## orthorhombic TiNiSi(100), 12.3-Å-thick slab
LDA results
work function φ: 4.78 eV

## alpha-VSO5 [P4/n]
r2SCAN results
maximum atom-resolved spin moment: 1.061 μB

## Na2Zn2CSe [P4mm]
WC results
calculated electronic band gap: 0.52 eV

## C54-TiSi2(001), 12.8-Å-thick slab
r2SCAN results
E_surf: 2.02 J/m²

## AlBN2(11-20) [P3m1], 7.1-Å-thick slab
PBEsol results
⟨dNN⟩: 1.593 Å
geometric slab thickness excluding atomic radii: 6.006 Å
minimum distance between any two atoms: 1.437 Å

## Ga3AsN2 [Cmc2_1], neutral F_i, cell size N_atoms = 36
r²SCAN+D3(BJ) results
net magnetic moment of the simulation cell (spin only): 1 μB
maximum atom-resolved spin moment: 0.244 μB

## beta-Ga2O3(100) [C2/m], 11.9-Å-thick slab
PBE+D3 results
ionization potential (IP): 7.06 eV

## hcp Ag [P63/mmc], (0001) surface, 7.0 Å film
SCC-DFTB (tight binding) results
E_surf: 1.12 J/m²
experimental value: Ag (Fm-3m): mean surface energy = 1.14 J/m² (crystal-vapour)

## CaCu5-type YNi5
PBEsol results
unit-cell parameter a: 4.808 Å
unit-cell parameter c: 3.899 Å
experimental value: a = 4.867, c = 3.973 Å (D2d)

## SnSiO4(010) [Pc], 5.3-Å-thick slab
LAK results
ionization potential (IP): 8.71 eV

## zinc-blende MgSe [F-43m], neutral Mg vacancy, 32-atom cell
PBEsol results
net magnetic moment of the simulation cell (spin only): 2 μB
maximum atom-resolved spin moment: 0.231 μB

## Mg4SiGe [P4/mmm]
WC results
Hill shear modulus: 47.31 GPa
Hill-averaged Young's modulus: 111.5 GPa
E_mix (ref. Mg2Ge and Mg2Si, both Fm-3m): 0.071 meV/atom
Poisson's ratio νH in the Hill approximation: 0.178
longitudinal wave speed cL in a polycrystal: 6.896 km s⁻¹
isotropic aggregate VS: 4.317 km s⁻¹